Simulation summary

* As2Ba3In2P2 (space group C2, #5): LDA (remark: doubtful: it includes the strain energy of another functional's geometry) ΔE_mix vs. C2/c Ba3In2P4 and C2/c Ba3In2As4 3.626 meV per atom